{"compound": "polar o-HfO2 with 6.25% of the cations replaced by B and 1.56% of the O sites left vacant as compensation", "system": "zero stress, one Hf30B2O63 special quasirandom structure (SQS)", "method": "r2SCAN+rVV10", "mean Born dynamical charge of B [e]": 2.44, "mean Born dynamical charge of Hf [e]": 5.16, "mean Born dynamical charge of O [e]": -2.54}